Calculations on an O atom (bonded to H and C, and to Hf of the surface; donating an H bond to O) of intact adsorbed MeOH on hydroxyl-covered monoclinic HfO2(001) with a bridging OH density of 7.6 × 10¹⁴ cm⁻² (at a coverage of 0.95/nm²) with r²SCAN ΔSCF on r²SCAN+rVV10 geometries (remark: its lab check passed, but had no case like this) yield a core-level O 1s binding energy (from the vacuum level of the adsorbate-free surface, calibrated to one measured line) of 538.76 eV, a core-level O 1s binding-energy shift (relative to the substrate's own line) of 3.46 eV, an initial-state part of the O 1s shift (relative to the substrate's own line) of 1.93 eV and a final-state (screening) part of the O 1s shift (relative to the substrate's own line) of 1.53 eV. Calculations on a surface O atom (bonded to 3 Al, and to Hf of the adsorbate; 2.4 Å below the adsorbate-free surface's top heavy atom) beside the adsorbed product of the step O-H* + Hf(NEtMe)4 → O-Hf(NEtMe)3* + HNEtMe on chlorinated α-Al2O3(0001) slab with a terminal Cl density of 5.1 nm⁻² and a bridging OH density of 5.1 nm⁻² (at a coverage of 0.73/nm²) with HSE06 ΔSCF on r²SCAN+rVV10 geometries (remark: its lab check passed, but had no case like this; the product may have lower forms) yield a core-level O 1s binding energy (from the vacuum level of the adsorbate-free surface, calibrated to one measured line) of 537.78 eV and a core-level O 1s binding-energy shift (relative to the substrate's own line) of -0.30 eV. With r²SCAN ΔSCF on r²SCAN+rVV10 geometries, we obtain for a surface O atom (bonded to H and 2 Zn; donating an H bond to O; 0.1 Å above the adsorbate-free surface's top heavy atom) beside intact adsorbed H2O on (0001)-oriented wurtzite-phase ZnO, surface-hydroxylated to 5.6 bridging OH groups/nm² (at a coverage of 0.92/nm²) (remark: the slab has an unscreened polarization field; the slab's own field lowers the top's lines by roughly 0.2 eV against the substrate's; a bond of the surface opens) a core-level O 1s binding energy (from the vacuum level of the adsorbate-free surface, calibrated to one measured line) of 533.82 eV, a core-level O 1s binding-energy shift (relative to the substrate's own line) of 0.54 eV and an initial-state part of the O 1s shift (relative to the substrate's own line) of -0.37 eV. Calculations on an O atom (in O3Ru; bonded to Ru, and to P of the surface) of reacted RuO4 (split into O3Ru (on In and P) and O (on In and P)) on InP(110) (clean surface) (at a coverage of 0.68/nm²) with PBEsol ΔSCF on r²SCAN+rVV10 geometries (remark: its lab check passed, but had no case like this; other products may be lower) yield a core-level O 1s binding energy (from the vacuum level of the adsorbate-free surface, calibrated to one measured line) of 536.22 eV. Calculations on a surface O atom (bonded to 3 Zr, and to Mg of the adsorbate; 0.8 Å below the adsorbate-free surface's top heavy atom) beside intact adsorbed MgCp2 on hydroxylated monoclinic ZrO2(-111), with 4.5 bridging OH per nm² (coverage 0.75 per nm²) with r²SCAN ΔSCF on r²SCAN+rVV10 geometries (remark: its lab check passed, but had no case like this; partly dissociated, with a bond stretched by over 18%; a bond of the surface opens) yield a core-level O 1s binding energy (from the vacuum level of the adsorbate-free surface, calibrated to one measured line) of 534.43 eV, a core-level O 1s binding-energy shift (relative to the substrate's own line) of -0.23 eV, an initial-state part of the O 1s shift (relative to the substrate's own line) of -0.21 eV and a final-state (screening) part of the O 1s shift (relative to the substrate's own line) of -0.02 eV. With r²SCAN ΔSCF on r²SCAN+rVV10 geometries, we obtain for a surface O atom (bonded to Ti, and to Ti of the adsorbate; 0.3 Å above the adsorbate-free surface's top heavy atom) beside the adsorbed product of the step O-Ti(OEt)3* + H2O → O-Ti(OH)(OEt)2* + EtOH (earlier: Ti(OEt)4 monomer binds at O-H and loses OEt as EtOH) on hydroxylated anatase TiO2(001) at a terminal OH coverage of 4.7 nm⁻² (at a coverage of 0.78/nm²) (remark: its lab check passed, but had no case like this; the real surface's full reconstruction is left out; the product may have lower forms) a core-level O 1s binding energy (from the vacuum level of the adsorbate-free surface, calibrated to one measured line) of 535.34 eV, a core-level O 1s binding-energy shift (relative to the substrate's own line) of -0.31 eV, an initial-state part of the O 1s shift (relative to the substrate's own line) of -0.56 eV and a final-state (screening) part of the O 1s shift (relative to the substrate's own line) of 0.25 eV. With PBEsol ΔSCF on r²SCAN+rVV10 geometries, we obtain for an O atom (in C4H10O2P; bonded to P, and to W of the surface; accepting an H bond from O) of reacted BuPO3H2 (split into C4H10O2P (on W) and OH (on W)) on bare W(110) (coverage 0.67 per nm²) (remark: its lab check passed, but had no case like this; other products may be lower) a core-level O 1s binding energy (from the Fermi level, calibrated to one measured line) of 531.10 eV. With PBEsol ΔSCF on r²SCAN+rVV10 geometries, we obtain for a surface O atom (bonded to H and 2 La, and to Zr of the adsorbate; level with the adsorbate-free surface's top heavy atom; one of 2 alike) beside the adsorbed product of the step O-Zr(C5H5)(NMe2)2* + H2O → O-Zr(C5H5)(NMe2)(OH)* + HNMe2 (earlier: ZrCp(NMe2)3 binds at O-H and loses NMe2 as HNMe2) on (0001)-oriented hexagonal La2O3 with a hydroxylated surface carrying 10.0 OH sites per nm² (at a coverage of 0.83/nm²) (remark: its lab check passed, but had no case like this; one of several forms of this termination; the surface is metastable, as it has a lower form; the product may have lower forms; a little less sure, as it converged slowly) a core-level O 1s binding energy (from the vacuum level of the adsorbate-free surface, calibrated to one measured line) of 534.46 eV. Calculations on an O atom (bonded to 1 Si at 1.57 Å and 1 La at 2.24 Å with an angle of 120°; bonded to the added La; 3.5 Å into the amorphous SiO2 from the electrode's outer plane) at La on Si's site (3.9 Å into the amorphous SiO2 from the electrode's outer plane) in a stack of sandwich of non-crystalline SiO2 between molybdenum (110) slabs enriched in oxygen by 1.8 atoms per nm² with r²SCAN ΔSCF (remark: atoms' shifts narrowly missed their lab check; one small model of the interface; the stack has a lower, rebuilt form; includes a wider rearrangement of the stack; atoms move off their sites; the oxide's binding energies are probably too high) yield a core-level O 1s binding energy (from the Fermi level, calibrated to one measured line) of 529.70 eV. Calculations on a surface O atom (bonded to H and Ta, and to Al of the adsorbate; 0.8 Å below the adsorbate-free surface's top heavy atom; one of 2 alike) beside the adsorbed product of the step O-H* + AlCl3 → O-AlCl2* + HCl on amorphous Ta2O5 with 4.7 OH per nm² (coverage 0.79 per nm²) with HSE06 ΔSCF on r²SCAN+rVV10 geometries (remark: its lab check passed, but had no case like this; one small patch, and a learned potential made the glass; the surface is metastable, as it has a lower form; the product may have lower forms) yield a core-level O 1s binding energy (from the vacuum level of the adsorbate-free surface, calibrated to one measured line) of 536.93 eV and a core-level O 1s binding-energy shift (relative to the substrate's own line) of 1.61 eV. With RPBE ΔSCF on r²SCAN+rVV10 geometries, we obtain for an O atom (bonded to C and Si, and to Ti of the surface; O-C 1.41 Å, O-Si 1.83 Å, O-surface Ti 2.07 Å; one of 2 alike) of intact adsorbed Si(nPr)(OMe)3 on TiN(100) (clean surface) (at a coverage of 0.56/nm²) (remark: its lab check passed, but had no case like this; the hole is probably overscreened in this small cell) a core-level O 1s binding energy (from the Fermi level, calibrated to one measured line) of 532.63 eV. With PBEsol ΔSCF on r²SCAN+rVV10 geometries, we obtain for an O atom (bonded to Mo; accepting an H bond from O; one of 2 alike) of intact adsorbed MoO2Cl2 on hydroxylated MgO(111) (13.1 bridging OH/nm²) (at a coverage of 1.09/nm²) (remark: its lab check passed, but had no case like this; a bond of the surface opens; less sure, as electrons probably drifted into a level that the hole pulls down) a core-level O 1s binding energy (from the vacuum level of the adsorbate-free surface, calibrated to one measured line) of 534.33 eV and a core-level O 1s binding-energy shift (relative to the substrate's own line) of 1.97 eV. Calculations on an O atom (in C5H2F6O2; bonded to C, and to Si of the surface; accepting an H bond from O) of reacted hexafluoroacetylacetone (enol) (inserted into a surface Ge-Si bond) on Si0.5Ge0.5(100) slab with one Si-bound OH and one Ge-bound H per dimer, alternating between the two sides of the row (at a coverage of 0.82/nm²) with HSE06 ΔSCF on r²SCAN+rVV10 geometries (remark: its lab check passed, but had no case like this; one random arrangement of the alloy; other products may be lower) yield a core-level O 1s binding energy (from the vacuum level of the adsorbate-free surface, calibrated to one measured line) of 536.64 eV. With PBEsol ΔSCF on r²SCAN+rVV10 geometries, we obtain for an O atom (in a molecule with no bond to the surface; bonded to C and Si; accepting 2 H bonds from O) of intact adsorbed SiMe3(OEt) on Si(100)-(2×1) slab with one OH at the same end of every dimer in a row and one H at the opposite end (at a coverage of 0.85/nm²) (remark: its lab check passed, but had no case like this; the surface is metastable, as it has a lower form) a core-level O 1s binding energy (from the vacuum level of the adsorbate-free surface, calibrated to one measured line) of 537.57 eV. With PBEsol ΔSCF on r²SCAN+rVV10 geometries, we obtain for an O atom (in C11H20O2; bonded to H and C; donating an H bond to O) of reacted 2,2,6,6-tetramethyl-3,5-heptanedione (enol) (inserted into a surface Si-N bond) on amorphous Si3N4 with 4.3 NH2 and 4.3 NH per nm² (coverage 0.43 per nm²) (remark: its lab check passed, but had no case like this; one small patch, and a learned potential made the glass; the surface is metastable, as it has a lower form; other products may be lower) a core-level O 1s binding energy (from the vacuum level of the adsorbate-free surface, calibrated to one measured line) of 536.80 eV. Calculations on a surface O atom (bonded to Si, and to Zr of the adsorbate; level with the adsorbate-free surface's top heavy atom; one of 2 alike) beside the adsorbed product of the step O-H* + O-ZrCl3* → (O)2ZrCl2* + HCl (earlier: ZrCl4 binds at O-H and loses Cl as HCl) on α-cristobalite SiO2(101) with 4.9 single silanols per nm² (coverage 0.61 per nm²) with HSE06 ΔSCF on r²SCAN+rVV10 geometries (remark: its lab check passed, but had no case like this; the product may have lower forms) yield a core-level O 1s binding energy (from the vacuum level of the adsorbate-free surface, calibrated to one measured line) of 537.43 eV and a core-level O 1s binding-energy shift (relative to the substrate's own line) of -0.52 eV. Calculations on an O atom (bonded to C and Si, and to Ti of the surface) of intact adsorbed SiMe3(OMe) on TiSi2(001) (Strukturbericht C54, clean surface) (at a coverage of 0.64/nm²) with RPBE ΔSCF on r²SCAN+rVV10 geometries (remark: its lab check passed, but had no case like this; the thin slab distorts; the surface is metastable, as it has a lower form; at best metastable, as a reacted form is lower; a bond of the surface opens) yield a core-level O 1s binding energy (from the Fermi level, calibrated to one measured line) of 533.53 eV. With PBEsol ΔSCF on r²SCAN+rVV10 geometries, we obtain for an O atom (in C3H10NOSn; bonded to H and Sn, and to Ga of the surface) of the adsorbed product of the step O-SnMe(NMe2)2* + H2O → O-SnMe(NMe2)(OH)* + HNMe2 (earlier: SnMe(NMe2)3 binds at O-H and loses NMe2 as HNMe2) on amorphous InGaZnO4 with 6.9 OH per nm² (coverage 0.86 per nm²) (remark: its lab check passed, but had no case like this; one small patch, and a learned potential made the glass; the surface is metastable, as it has a lower form; the product may have lower forms) a core-level O 1s binding energy (from the vacuum level of the adsorbate-free surface, calibrated to one measured line) of 536.34 eV and a core-level O 1s binding-energy shift (relative to the substrate's own line) of 1.70 eV. Calculations on a surface O atom (bonded to Mo of the adsorbate; 0.1 Å above the adsorbate-free surface's top heavy atom) beside intact adsorbed MoF6 on bare β-Ga2O3(010) (coverage 0.73 per nm²) with r²SCAN ΔSCF on r²SCAN+rVV10 geometries (remark: its lab check passed, but had no case like this; the surface is metastable, as it has a lower form; partly dissociated, with a bond stretched by over 18%; at best metastable, as a reacted form is lower; a bond of the surface opens; less sure, as electrons probably drifted into a level that the hole pulls down) yield a core-level O 1s binding energy (from the vacuum level of the adsorbate-free surface, calibrated to one measured line) of 537.08 eV, a core-level O 1s binding-energy shift (relative to the substrate's own line) of 0.74 eV and a final-state (screening) part of the O 1s shift (relative to the substrate's own line) of -0.36 eV. Calculations on a surface O atom (bonded to Si, and to Ti of the adsorbate; level with the adsorbate-free surface's top heavy atom) beside the adsorbed product of the step O-H* + Ti(NMe2)4 → O-Ti(NMe2)3* + HNMe2 on 4H-SiC(0001) with a monolayer of OH (one on each top Si site) (at a coverage of 1.02/nm²) with HSE06 ΔSCF on r²SCAN+rVV10 geometries (remark: its lab check passed, but had no case like this; an idealized termination; the product may have lower forms) yield a core-level O 1s binding energy (from the vacuum level of the adsorbate-free surface, calibrated to one measured line) of 535.09 eV. Calculations on an O atom (bonded to 2 Si at 1.62 to 1.65 Å with an angle of 127°; 2.8 Å from the defect's centre; 4.3 Å into the amorphous SiO2 from the electrode's outer plane) at N on O's site (1.9 Å into the amorphous SiO2 from the electrode's outer plane) in a stack of amorphous SiO2 between TiN(001) electrodes with 1.7 more O per nm² with PBEsol ΔSCF on r²SCAN geometries (remark: atoms' shifts narrowly missed their lab check; one small model of the interface; the oxide's binding energies are probably too high) yield a core-level O 1s binding energy (from the Fermi level, calibrated to one measured line) of 532.44 eV. Calculations on an O atom (in CO; bonded to C) of reacted Mo(CO)6 (split into C5MoO5 (on Pd) and CO (on Pd)) on clean Pd(111) surface (at a coverage of 0.95/nm²) with r²SCAN ΔSCF on r²SCAN+rVV10 geometries (remark: its lab check passed, but had no case like this; other products may be lower) yield a core-level O 1s binding energy (from the Fermi level, calibrated to one measured line) of 530.75 eV. With HSE06 ΔSCF on r²SCAN+rVV10 geometries, we obtain for a surface O atom (bonded to Ga, and to Al of the adsorbate; 0.1 Å below the adsorbate-free surface's top heavy atom) beside the adsorbed product of the step O-H* + AlMe3 → O-AlMe2* + CH4 on GaAs(110), with one OH on each top Ga and one H on each top As (coverage 0.74 per nm²) (remark: its lab check passed, but had no case like this; the surface is metastable, as it has a lower form; the product may have lower forms) a core-level O 1s binding energy (from the vacuum level of the adsorbate-free surface, calibrated to one measured line) of 533.82 eV. Calculations on an O atom (bonded to C and Si, and to Ru of the surface; one of 2 alike) of intact adsorbed Si(nPr)(OMe)3 on Ru(0001)-(2×2) with 0.25 ML of O in hcp sites (at a coverage of 0.57/nm²) with RPBE ΔSCF on r²SCAN+rVV10 geometries (remark: its lab check passed, but had no case like this) yield a core-level O 1s binding energy (from the Fermi level, calibrated to one measured line) of 532.49 eV.